Simulation summary

Crystal & Symmetry & Theory & Result \\
\hline
tetragonal ordered Mg$_{0.5}$Cd$_{0.5}$F$_2$ & #109 & r2SCAN & calculated density 4.530 g cm⁻³; mean nearest-neighbor separation 2.019 Å; lattice parameter a 6.869 Å; unit-cell parameter c 6.609 Å; mean bond length at the Mg site for 6-fold coordination 2.023 Å; mean bond length at the Cd site for 6-fold coordination 2.217 Å \\
tetragonal TiVW & #107 & SCAN+rVV10 & cell volume per atom 15.0 Å^3/atom \\